Simulation summary

When H_i near the a-Al2O3/a-SiO2 interface (depth of 2.1 Å in amorphous Al2O3 from interface 1, 1 O neighbor(s) in charge state +1, 2 Al neighbor(s) in charge state -1) is calculated with DFT-HSE06 (remark: one site in one model; a metastable level; its depth differs with its charge; this method missed its lab check), the Et − Ev (+1/0), a-Al2O3 is 4.94 eV, the trap depth below the conduction band of amorphous Al2O3, +1/0 transition is 0.50 eV, the Et − Ev (+1/0), a-SiO2 is 5.46 eV, the trap depth below the conduction band of amorphous SiO2, +1/0 transition is 2.01 eV, the Et − Ev (0/-1), a-Al2O3 is 1.91 eV and the trap depth below the conduction band of amorphous Al2O3, 0/-1 transition is 3.52 eV. We ran DFT-PBEsol on hexagonal wurtzite Al0.75Sc0.25N with a cation-site Ti fraction of 8.33% and an anion-site C fraction of 8.33% (zero stress, one Al32Sc12Ti4C4N44 special quasirandom structure (SQS)) and found that its longitudinal bulk acoustic wave velocity along the c axis, open circuit is 8.53 km/s. We ran r²SCAN+rVV10//rev-vdW-DF2 on CNH2* → CNH* + H* on Ru(10-11) (remark: the same calculation in rev-vdW-DF2 missed its lab check) and found that its energy barrier for the surface reaction from the adsorbed initial state is 1.27 eV. We ran ωB97M-V/SMD//B3LYP-D4 on the aqueous cleavage of the Si-N bond of Si(SiH3)(NH2)2-NHSiH3 (a cluster model of silicon-rich nitride) by acid hydrolysis with H3O⁺ (1 M etchant, 3 more waters treated explicitly, associative channel, distinct from the lowest-lying path found) (remark: this method missed its lab check; ωB97M-V's Si-N barriers are far below those from measured etch rates) and found that its largest free energy barrier at 25 °C measured from the reactants or any preceding minimum is 77.3 kJ mol⁻¹. We ran rev-vdW-DF2//r²SCAN+rVV10 on the etch step (*Si)SiF3 + HCl(g) → *SiH + SiClF3(g) (HCl breaking the last Si-Si back bond) on H-terminated Si(111) (one H per surface Si atom) (1.15 nm² slab model) (remark: not checked against measurements) and found that its reactant adsorption energy (negative if bound) is -0.18 eV, its ΔE_rxn with reactants and products at infinite separation is -0.54 eV, its energy of reaction from infinitely separated reactants to surface-bound products prior to desorption is -0.73 eV and its desorption energy E_des of the volatile product is 0.19 eV. We ran transition-state theory on rev-vdW-DF2//r²SCAN+rVV10 on HfCl4 adsorbed on a full inhibitor layer of trimethoxy(propyl)silane (bound by Si(nPr)(OMe)3 → SiC5H13O2* + CH3O*; 1.7 per nm²) on bare TiN(100) (1.78 nm² cell) (remark: not checked against measurements; its electronic state is in doubt; with estimated vibrations) and found that its 150 °C rate constant for desorption as the intact molecule, as log10(k/s⁻¹) is 12.2. We ran r²SCAN+rVV10 on the 180° domain wall on the (21-30) plane in wurtzite AgI (IDB* domain wall, kink-to-kink distance 2½ cells, elementary step carried by the kinks already present) (remark: not checked against measurements; small changes of the gap are unreliable) and found that its calculated energy band gap (of a single domain, on the supercell's k-mesh) is 1.79 eV, its calculated energy band gap (with the walls, on the supercell's k-mesh) is 1.75 eV, its ΔE_VBM relative to a single domain is -0.04 eV and its conduction band minimum relative to that of a single domain is -0.08 eV. We ran HSE06 on r²SCAN+rVV10 geometries on layered hexagonal (held flat) GaN with Zr on 6.25% of the cation sites and compensating vacancies on 2.08% of the cation sites (stress-free, one quasi-random Ga44Zr3N48 cell) (remark: not checked against measurements) and found that its valence band offset relative to the wurtzite phase (anion-aligned) is -0.42 eV and its CBO with respect to the wurtzite phase (anion-aligned, positive if higher than in wurtzite) is -0.04 eV.